DFT results

Calculations on the gas-phase reaction SiCl2(NMe2)2 → SiCl(NMe2)2 + Cl with r2SCAN-D4//PBE0-D3(BJ) yield an enthalpy of bond dissociation at 298 K of 464.3 kJ/mol.
Calculations on the gas-phase reaction SnF4(OH2) → SnF4 + H2O with ωB97M-V//PBE0-D3(BJ) (remark: not checked against measurements) yield an enthalpy of bond dissociation at 298 K of 71.0 kJ/mol, a Δ_rG (298 K, 1 bar) of 34 kJ/mol, a Δ_rG (500 K, 1 bar) of 9 kJ/mol and a Δ_rG (700 K, 1 bar) of -16 kJ/mol.
With ωB97M(2)//PBE0-D3(BJ), we obtain for the gas-phase reaction MgCl(SH) → MgCl + SH (remark: not checked against measurements) an enthalpy of bond dissociation at 298 K of 334.0 kJ/mol.
With r2SCAN-D4//PBE0-D3(BJ), we obtain for the gas-phase reaction Mo(CF3)F5 → MoF5 + CF3 an enthalpy of bond dissociation at 298 K of 114.8 kJ/mol.
Calculations on the gas-phase reaction Zr(NHtBu)4 → Zr(NHtBu)3 + NHtBu with r2SCAN-D4//PBE0-D3(BJ) (remark: not checked against measurements) yield an enthalpy of bond dissociation at 298 K of 360.1 kJ/mol.
With ωB97M(2)//PBE0-D3(BJ), we obtain for the gas-phase reaction ReCp(CO)2(N2) → ReCp(CO)(N2) + CO (remark: not checked against measurements; a ground state's spin is unsure) an enthalpy of bond dissociation at 298 K of 283.7 kJ/mol.
Calculations on the gas-phase reaction GaCpMe2 → GaCpMe + Me with r2SCAN-D4//PBE0-D3(BJ) (remark: not checked against measurements) yield an enthalpy of bond dissociation at 298 K of 285.5 kJ/mol.
Calculations on the gas-phase reaction Si(OH)(OMe)3 → Si(OH)(OMe)2 + OMe with ωB97M-V//PBE0-D3(BJ) (remark: not checked against measurements) yield an enthalpy of bond dissociation at 298 K of 518.9 kJ/mol, a Δ_rG (298 K, 1 bar) of 465 kJ/mol, a Δ_rG (500 K, 1 bar) of 426 kJ/mol and a Δ_rG (700 K, 1 bar) of 388 kJ/mol.
Calculations on the gas-phase reaction Ti(NMe2)2 → Ti(NMe2) + NMe2 with CCSD(T)//PBE0-D3(BJ) (remark: not checked against measurements; the program warned about an electronic state) yield an enthalpy of bond dissociation at 298 K of 366.3 kJ/mol.
With PBE0-D3(BJ), we obtain for the gas-phase reaction SiI(NMe2)3 → Si(NMe2)3 + I an enthalpy of bond dissociation at 298 K of 337.6 kJ/mol and an entropy of reaction at 298 K and 1 bar of 148 J/(mol K).
With PBE0-D3(BJ), we obtain for the gas-phase reaction ReCp(CO)2(NMe3) → ReCp(CO)(NMe3) + CO (remark: not checked against measurements) an enthalpy of bond dissociation at 298 K of 291.6 kJ/mol and an entropy of reaction at 298 K and 1 bar of 175 J/(mol K).
Calculations on the gas-phase reaction LaCp3(NH2Me) → LaCp3 + MeNH2 with CCSD(T)//PBE0-D3(BJ) (remark: not checked against measurements) yield an enthalpy of bond dissociation at 298 K of 87.4 kJ/mol.
With PBE0-D3(BJ), we obtain for the gas-phase reaction InBr3(thf) → InBr3 + THF (thf: tetrahydrofuran) (remark: this method missed its lab check) an enthalpy of bond dissociation at 298 K of 96.5 kJ/mol and an entropy of reaction at 298 K and 1 bar of 157 J/(mol K).
Calculations on the gas-phase reaction Rh(allyl)(C2H4)2 → Rh(allyl)(C2H4) + C2H4 with CCSD(T)//PBE0-D3(BJ) (remark: not checked against measurements) yield an enthalpy of bond dissociation at 298 K of 129.9 kJ/mol.
Calculations on the gas-phase reaction Ni(dmae)2 → Ni(dmae) + dmae (dmae: 2-dimethylaminoethoxo) with ωB97M-V//PBE0-D3(BJ) (remark: not checked against measurements; unsure, as CCSD(T) disagrees; a ground state's spin is unsure) yield an enthalpy of bond dissociation at 298 K of 434.5 kJ/mol, a Δ_rG (298 K, 1 bar) of 362 kJ/mol, a Δ_rG (500 K, 1 bar) of 311 kJ/mol and a Δ_rG (700 K, 1 bar) of 261 kJ/mol.
Calculations on the gas-phase reaction InEt → In + Et with r2SCAN-D4//PBE0-D3(BJ) (remark: not checked against measurements; spin-orbit coupling is treated only roughly) yield an enthalpy of bond dissociation at 298 K of 169.2 kJ/mol.
Calculations on the gas-phase reaction AlEt3(PH3) → AlEt3 + PH3 with PBE0-D3(BJ) (remark: this method missed its lab check) yield an enthalpy of bond dissociation at 298 K of 52.5 kJ/mol and an entropy of reaction at 298 K and 1 bar of 138 J/(mol K).
With PBE0-D3(BJ), we obtain for the gas-phase reaction TeMePh → TeMe + Ph (remark: not checked against measurements; spin-orbit coupling is treated only roughly) an enthalpy of bond dissociation at 298 K of 259.7 kJ/mol and an entropy of reaction at 298 K and 1 bar of 163 J/(mol K).
With ωB97M-V//PBE0-D3(BJ), we obtain for the gas-phase reaction Al(NCO)3 → Al(NCO)2 + NCO (remark: not checked against measurements) an enthalpy of bond dissociation at 298 K of 522.0 kJ/mol, a Δ_rG (298 K, 1 bar) of 471 kJ/mol, a Δ_rG (500 K, 1 bar) of 435 kJ/mol and a Δ_rG (700 K, 1 bar) of 399 kJ/mol.
Calculations on the gas-phase reaction Ti(OMe)4(C2H4) → Ti(OMe)4 + C2H4 with PBE0-D3(BJ) (remark: not checked against measurements; a ligand is only loosely held) yield an enthalpy of bond dissociation at 298 K of 10.6 kJ/mol and an entropy of reaction at 298 K and 1 bar of 110 J/(mol K).
With r2SCAN-D4//PBE0-D3(BJ), we obtain for the gas-phase reaction Cu(acac)(NMe3) → Cu(acac) + NMe3 (acac: acetylacetonato) (remark: this method missed its lab check) an enthalpy of bond dissociation at 298 K of 134.6 kJ/mol.
With ωB97M(2)//PBE0-D3(BJ), we obtain for the gas-phase reaction Fe(OAc)2 → Fe(OAc) + OAc (remark: not checked against measurements; the functionals disagree widely; a ground state's spin is unsure) an enthalpy of bond dissociation at 298 K of 476.8 kJ/mol.
Calculations on the gas-phase reaction AsH2Me → AsH2 + Me with CCSD(T)//PBE0-D3(BJ) yield an enthalpy of bond dissociation at 298 K of 260.8 kJ/mol.
With r2SCAN-D4//PBE0-D3(BJ), we obtain for the gas-phase reaction SiI(OMe)3 → Si(OMe)3 + I an enthalpy of bond dissociation at 298 K of 332.7 kJ/mol.